First-principles data

compound & space group & functional & magnetic moment [μB/atom] \\
\hline
PbMg2I6 & P-3m1 & r2SCAN+rVV10 & 0.00 \\